Simulation summary

r2SCAN ΔSCF on r2SCAN+rVV10 geometries gives a surface Hf atom (bonded to 5 O and F, and to O of the adsorbate; 3.3 Å below the adsorbate-free surface's top heavy atom) beside intact adsorbed hexafluoroacetylacetone (enol) on amorphous HfO2 surface with F at an areal density of 6.7 atoms/nm² (areal coverage of 0.84 per square nanometer) (remark: its lab check passed, but had no case like this; one small patch, and a learned potential made the glass; the surface is metastable, as it has a lower form; its calibration, in a metal, may not carry over; a bond of the surface opens; less sure for a transition metal in a compound) a core-level Hf 4f7/2 binding energy (from the vacuum level of the adsorbate-free surface, calibrated to one measured line) of 22.40 eV.